Computed values

According to optB86b-vdW on r2SCAN geometries, In in solid solution in MoP (space group P-6m2) (rich limits set by the pure elements or spontaneous vacancies, ignoring other compounds) (remark: the same calculation in r2SCAN missed its lab check) has an equilibrium activation energy of diffusion by P vacancies, from its most stable site (Mo-rich) of 3.60 eV and an equilibrium activation energy of diffusion by P vacancies, from its most stable site (P-rich) of 5.68 eV.